Computed values

| Formula | Space group | Functional | Electronic part of the relative permittivity at the r²SCAN level |
|---|---|---|---|
| Sr3O2(O2) | Cm | r²SCAN | 3.40 |
| KNa(IO3)2 | R3 | r²SCAN | 3.19 |
| Cs4SSe3Te2 | P1 | r²SCAN | 5.42 |
| BeCa2I6 | Cm | r²SCAN | 3.83 |
| scheelite-type BiF4Li | - | r²SCAN | 2.78 |
| CuGaS4Zn2 | P-42m | r²SCAN | 6.27 |
| orthorhombic BaCu2S2 | - | r²SCAN | 7.96 |
| NaOTl | I4/m | r²SCAN | 5.11 |
| AsLi2RbS4 | I-42m | r²SCAN | 3.98 |
| BaF6Li2Sr | Fm-3m | r²SCAN | 2.42 |
| As2BeO6 | P-31m | r²SCAN | 3.87 |
| Hf3SiO8 | Cm | r²SCAN | 4.35 |